Calculated properties

[r²SCAN] MoNi5 (C2/m): enthalpy of formation = 0.00 eV/atom